First-principles data

We ran r²SCAN-D4//ωB97X-D3(BJ) on the gas-phase DEA reaction SiHBrI + e⁻ → SiHI⁻ + Br (remark: not checked against measurements) and found that its thermochemical threshold energy at 0 K is 1.29 eV.